formula; system; method; remark; log₁₀ of the equilibrium fractional surface coverage of the undissociated molecule at 250 °C, reactions excluded
amorphous SiO₂ film surface with an areal OH density of 4.1/nm²; "Mo(CO)6 adsorbed on a full inhibitor layer of acetic acid (bound by AcOH + OH* → C2H3O2* + H2O; 3.4 per nm²), less one molecule per cell,, supercell area 1.45 nm², p_gas = 10 Pa"; transition-state theory on rev-vdW-DF2//r2SCAN+rVV10; "not checked against measurements; one patch of a glass that a learned potential made; the slab has a lower form; with estimated vibrations"; -8.5